HfRuGa (space group P-62m) by DFT-r2SCAN => wavelength of the reflectance dip 520 nm, reflectivity at the dip wavelength 48 %
ZrNi2Ir (space group P4/mmm) by DFT-r2SCAN => volume-specific absorption cross-section σ$_{abs}$/V of a small sphere in H₂O (400–700 nm) 7.2 μm²/μm³, volume-specific absorption cross-section σ$_{abs}$/V of a small sphere in H₂O (700–1350 nm) 3.1 μm²/μm³